First-principles data

Calculations on V₂CS (space group R3̄m, rhombohedral) with r2SCAN yield a density of states within about 0.4 eV of the Fermi level of 0.663 states/eV per atom. With DD-RSH-CAM, we obtain for a neutral nitrogen vacancy (V_N) (site 3 of 4) in ordered In₀.₅Al₀.₅N (space group Pmn2₁, orthorhombic) (calculated in a cell of 32 atoms) (remark: doubtful) a net spin moment of the cell of 1 μB. Calculations on In₄As₃PS₈Se₈ (space group C2, monoclinic) with PBEsol yield a hole mass (harmonic mean over directions) of 0.720 m_e and an energy of mixing from InPS2Se2 and InAsS2Se2 in the C2 structure of 0.321 meV/atom. Calculations on TiTaAl2 (space group P4/mmm) with r2SCAN yield a density of states within about 0.4 eV of the Fermi level of 0.556 states/eV per atom. With PET-OMat-S (machine-learned potential), we obtain for W substituting for Ag in phi-AgIn2 (space group I4/mcm) (1 in 8) a substitution energy of 2.07 eV. With HSE06, we obtain for LaIr2PdAl4 (space group R-3m) a density of states within about 0.2 eV of the Fermi level of 0.311 states/eV per atom. With PBEsol, we obtain for BaYCuNiO₅ (space group P4mm, tetragonal) a density of states within about 0.4 eV of the Fermi level of 0.400 states/eV per atom. Calculations on a neutral Te vacancy in a sheet of InSiTe3 (30-atom cell) with HSEsol yield a calculated widest gap near the Fermi level of 1.399 eV and a calculated gap between filled and empty levels of 1.399 eV.